[DFT-LDA] bilayer of α-In2Se3 (fourfold side down) on α-In2Se3 (fourfold side up) midway between AcBbA BcCaB and AcBbA CaAbC stacking, anion sites in capitals, lowest plane first, at a biaxial strain of +4% (remark: not checked against measurements): relative energy (AcBbA BcCaB stacking taken as zero) = 31.40 meV per unit cell, interlayer distance between facing atomic planes = 2.960 Å